Computed values

| compound | space group | system | theory | remark | result |
|---|---|---|---|---|---|
| trigonal zirconium tin selenide Zr₂SnSe₆ | P3̄1m | - | optB88-vdW | - | Hill shear modulus 17.62 GPa; Young's modulus E in the Hill approximation 45.32 GPa; elastic constant C11 89.37 GPa; elastic constant C12 28.58 GPa; elastic constant C13 18.97 GPa; elastic constant C33 37.87 GPa |
| tetragonal Fe-Ni-Pb compound Fe₂NiPb | P4/mmm | - | r2SCAN+SOC | - | total magnetic moment per atom 1.5 μB per atom |
| trigonal radium strontium lead arsenide RaSr₂Pb₆As₆ | P3̄1m | - | r2SCAN meta-GGA | - | volume 32 Å³ per atom |
| triclinic ordered Ta₀.₂₅Nb₀.₇₅P₂ | P1 | (001) biaxial strain, ε = +1.2% | r2SCAN meta-GGA | - | volume 16 Å³ per atom |
| triclinic C₁₀H₁₄N₄NiO₁₀ | P1̄ | at 6 GPa | rVV10 | - | maximum first-shell bond length around carbon 1.492 Å; volume strain ε_V -17.85 % |
| Sb₄SSeTe₄ | - | 2D sheet, uniaxial Δa/a_0 = +1%, with a the shortest lattice vector | r2SCAN meta-GGA | doubtful | IP 5.1 eV |
| hexagonal Ag-Zr-Pd compound AgZrPd₂ | P6₃/mmc | - | optPBE-vdW | - | lowest optical phonon frequency at Γ (imaginary shown as negative) 38.58 cm^-1 |
| cubic Hf₃N₄ | I4̄3d | uniaxially strained by +1.2% along [111] | MGGAC | - | effective mass of electrons 0.41 m_0 |
| Co3Si | Pm-3m | spins alternating (111) planes | DFT (PBEsol) | - | volume 10 Å³ per atom |
| KRuO3 | R-3 | +4.5% biaxial strain in the (0001) plane | r2SCAN meta-GGA | - | out-of-plane strain ε_⊥ for the (0001) orientation -2.569 % |
| tetragonal lanthanum nickel aluminum silicide La₂Ni₄AlSi₃ | P4̄m2 | - | DFT (PBEsol) | - | formation energy -0.8 eV/atom |
| CsCl-type SrTe | Pm3̄m | at 2 GPa | DFT (PBEsol) | - | volume 31 Å³ per atom |
| orthorhombic potassium niobium oxide KNbO₃ | Amm2 | sheared by +4.5% between the [001] and [100] axes | WC | doubtful: the cells may differ in a second way, such as a distortion that only some of them made, so their differences needn't come from the stated change | computed smallest direct gap 3.179 eV |
| Ag2Al3 | I4/mmm | - | DFT (PBEsol) | - | volume 16 Å³ per atom |
| YNiS3 | Pnma | -3% biaxial strain in the (001) plane | SOGGA | - | computed E_g 0.0 eV |
| triclinic C₆H₁₄AgN₄O₁₂ | P1̄ | (001) biaxial strain, ε = +2% | r2SCAN+D3(BJ) | - | maximum first-shell bond length around silver 2.193 Å; out-of-plane strain ε_⊥ for the (001) orientation -1.503 % |
| orthorhombic strontium tin oxide Sr₂SnO₄ | Fddd | - | r2SCAN+D3(BJ) | - | formation energy -2.6 eV/atom |
| tetragonal GaAuAgBO₄ | I4̄ | - | r2SCAN meta-GGA | - | N(E) within ~0.2 eV of E_F 0.312 states/eV per atom |
| hexagonal La-Ag-Ga compound LaAgGa | P6₃/mmc | - | r2SCAN meta-GGA | - | volume 24 Å³ per atom |
| trigonal Mn-Al compound Mn₇Al₂ | P3̄m1 | - | BEEF-vdW | doubtful | total magnetic moment per atom 0.3 μB per atom |
| orthorhombic niobium titanium nitride Nb₂TiN₃ | Immm | (100) biaxial strain, ε = +3% | DFT-LDA | - | N(E) within ~0.2 eV of E_F 0.450 states/eV per atom |
| AgNi2IO6 | R3 | - | PBE0 | not the ground state | total magnetic moment per atom 0.4 μB per atom |
| γ-SeO₂ | Pmc2₁ | sheared by +1.8% between the [001] and [100] axes | MACE-MPA-0+D3(BJ) (machine-learned potential) | - | E(ε) − E(0) 0.114 meV atom⁻¹; tangential stress 0.143 GPa |
| hexagonal Sr-Pt-Ni compound SrPtNi₄ | P6̄m2 | - | DFT (PBEsol) | - | volume 15 Å³ per atom |